Simulation summary

Q: What does RPA@r²SCAN give for K2RbIrH6 (Fm-3m)?
A: The formation energy is -0.4 eV per atom.

Task: estimate the PET-OMAD-S (machine-learned potential) result for GaB2As2Sb (Imm2).
Answer: formation energy 0.1 eV per atom

Task: estimate the BEEF-vdW result for LiAgAl2Te2Se2 (C2).
Answer: highest zone-centre vibration of the computed cell 422.0 cm⁻¹ and energy of mixing from LiAgAl2Se4 and LiAgAl2Te4 in the I-42m structure 6.887 meV/atom

Task: estimate the SCAN+rVV10 result for La2Rh4NiPdB2 (I4/mmm) (+1.5% uniaxial strain along [001]).
Answer: density of states within about 0.2 eV of the Fermi level 0.195 states/eV per atom

Task: estimate the PBEsol result for Al3As2Sb (Pmn21) (remark: without LO-TO splitting).
Answer: highest zone-center phonon frequency 367 cm⁻¹

Q: What does r²SCAN+D3(BJ) give for NbOIBr (#1)?
A: The density is 5.125 g/cm³, the mean distance to the nearest neighbour is 2.277 Å, the lattice constant a is 3.890 Å, the lattice constant b is 7.253 Å, the lattice constant c is 7.702 Å and the mean distance from Br to its 2 nearest neighbours is 2.641 Å.

Q: What does PET-OMat-S (machine-learned potential) give for Cr3Si (#223)?
A: The lowest optical phonon at the zone centre (negative if imaginary) is 211.6 cm⁻¹.

Task: estimate the PBEsol result for Sc4LiMg (P-1).
Answer: bulk modulus 47 GPa

Q: What does MACE-MPA-0+D3(BJ) (machine-learned potential) give for LiScAlBiO6 (#146)?
A: The elastic constant C44 is 65.67 GPa, the highest zone-centre vibration of the computed cell is 646.9 cm⁻¹, the energy of mixing from LiSc2BiO6 and LiAl2BiO6 in the R3 structure is 23.98 meV/atom, the Poisson's ratio (Hill average) is 0.290, the longitudinal speed of sound in a polycrystal is 6.214 km/s and the transverse speed of sound in a polycrystal is 3.380 km/s.

Task: estimate the HSE06 result for Pd2CuAl3 (#164).
Answer: bulk modulus 152 GPa

Q: What does r²SCAN+SOC give for Cs6Te2SeS (#143)?
A: The volume is 48 Å³ per atom.

Task: estimate the LDA result for LaMoN2 (#123).
Answer: density of states within about 0.2 eV of the Fermi level 0.330 states/eV per atom and mean Fermi velocity 6.575 10⁵ m/s